Al3In (Pm-3m), +0.75% biaxial strain in the (111) plane by DFT (LDA) → lowest q = 0 optical phonon frequency ν_opt (minus sign if imaginary) 75.67 cm^-1
NiRu₂HfSi₄ (Pm), -0.5% uniaxial strain along [001] by DFT-r2SCAN → volume per atom 14 Å³ per atom